Calculated properties

formula & space group & case & functional & remark & result \\
\hline
SiO2 on relaxed Si0.25Ge0.75(001) & - & O atom (bonded to 2 Si at 1.60 to 1.66 Å with an angle of 134°; 3.4 Å from the defect's centre; 1.5 Å into the amorphous SiO2 from the interface) at a Ge dangling bond (backed by two Ge and one Si) (charge -1; 0.3 Å into the Si0.25Ge0.75 from the interface) in a stack & r2SCAN ΔSCF on HSE06 geometries & atoms' shifts narrowly missed their lab check; one small model of the interface; the alloy is an ordered stand-in & core-level O 1s binding-energy shift (relative to the same atom without the defect) -0.73 eV \\
Hf-O bond scission in HfF₃-OSi(OH)₃ (Hf silicate cluster model) by aqueous HF in the presence of H₃O⁺ & - & route starting with metal binding of the new group, in 1 M pre-associated etchant with 3 extra explicit solvent waters & ωB97M-V/C-PCM//B3LYP-D4 & this method missed its lab check; includes the metal's uptake of water; the metal may hold too few waters; forms with a further bridge, which can be much lower, were left out & Gibbs energy of the reactant complex relative to the separated reactants (25 °C) -98.4 kJ/mol; Gibbs energy of the first transition state relative to the separated reactants (Hf-F forms and H transfer, 25 °C) -75.4 kJ/mol; Gibbs energy of the intermediate relative to the separated reactants (with the bond whole and a new group other than water on the metal, 25 °C) -100.1 kJ/mol; Gibbs energy of the second transition state relative to the separated reactants (Hf-O breaks, 25 °C) -99.5 kJ/mol; Gibbs energy of the product complex relative to the separated reactants (25 °C) -115.8 kJ/mol \\
free-standing ZrO₂ slab (parent phase: monoclinic P21/c, orientation: (1̄11), cation layers: 5) & - & with 6 adsorbed H₂O per face in a 44 Å² surface unit cell & one-shot HSE06 on r2SCAN+rVV10 orbitals and geometries & not checked against measurements; some molecules are loosely bound and turn easily; sensitive to the arrangement of H; the k-mesh can miss a band edge & ionisation energy (mean of both faces) 6.35 eV; electron affinity (mean of both faces) 0.96 eV \\
Ni & Fm-3m & in shear on (111) along [1-10], other stresses relaxed & PBEsol & - & true shear stress (at 15.8% shear strain) 7.02 GPa; true shear stress (at 17.5% shear strain) 6.55 GPa \\
isolated slab with 12 metal-atom layers built from bulk ferroelectric Pca21 Hf₀.₅Zr₀.₅O₂ in the (011) orientation & - & polar c axis, layer-by-layer Hf/Zr ordering, no adsorbates & PBEsol on r2SCAN+rVV10 geometries & not checked against measurements & energy of the crystal that it was cut from relative to the bulk monoclinic (P21/c) phase 55.2 meV per cation \\
aqueous Si-Cl bond breaking on post-halogen-etch Si (Si(SiH₃)₃-Cl cluster) with HF as the attacking species & - & etchant at 1 mol/L, no additional explicit waters, direct adduct-free path & B3LYP-D4/C-PCM & this method missed its lab check & Gibbs energy rise at 25 °C (between the two points that set ωB97M-V's barrier) 154.6 kJ/mol \\
TS2 of H₂O₂-mediated oxidation of the Ge-Si bond in the Ge(SiH₃)₂(OH)-SiH₃ cluster (SiGe model) in aqueous solution & - & 3 further explicit waters, etchant at 1 mol/L, multistep oxidation; at this point: H transfer & ωB97M-V/SMD//B3LYP-D4 & - & Ge-Si Wiberg bond order (bond to the leaving group) 0.90; intrinsic atomic orbital charge on the central Ge 0.23 e; intrinsic atomic orbital charge on the leaving Si 0.59 e \\
pristine In₀.₅Ga₀.₅As (110) facet & - & As atom (bonded to 3 H, and to Ga of the surface) of intact adsorbed AsH3, 0.69 nm⁻² coverage & r2SCAN+rVV10 & the alloy is an ordered stand-in & shortest bond length As-H 1.50 Å; longest bond length As-H 1.51 Å; bond length As-Ga (to the surface) 2.64 Å; height above the adsorbate-free surface's top heavy atom 1.6 Å \\
NH₃* on Ru(101̄5) bearing 1.2 pre-adsorbed 1,3-cyclohexadiene (chd) molecules per nm² & - & 1.69 nm² cell, chd: 1,3-cyclohexadiene & rev-vdW-DF2 & this method missed its lab check on clean surfaces; the clean surface's cell may differ in width & change in adsorption energy from the clean surface (positive if weaker) 0.26 eV \\
step HfI₄* + SiH₃* → HfI₃* + SiH₃I* on the Si-terminated (210) facet of HfSi (axes b < c < a) & - & - & rev-vdW-DF2 & this method puts whole depositions too far uphill & reaction energy (each species adsorbed separately) 0.25 eV \\
clean (0001) surface of β-Si₃N₄ & - & C atom (bonded to 3 H and C; 1.8 Å above the adsorbate-free surface's top heavy atom) of intact adsorbed Ti(OiPr)4, 0.67 nm⁻² coverage & r2SCAN ΔSCF on r2SCAN+rVV10 geometries & its lab check passed, but had no case like this; the surface is metastable, as it has a lower form & core-level C 1s binding energy (from the vacuum level of the adsorbate-free surface, calibrated to one measured line) 290.75 eV \\
H-terminated Si(100)-(2×1) (one H per dimer atom) & - & band of the skeletal bend at C bonded to two C and O (mixed with the rock of CH3 bonded to C; the 3rd highest in wavenumber of 4 such; 2 modes per cell) at the reacting site after the step Si-H* + Ir(acac)3 → Si-Ir(acac)2* + Hacac, cell area 1.2 nm² & r2SCAN+rVV10 & the product may have lower forms & share of the named motion in the band 59 % \\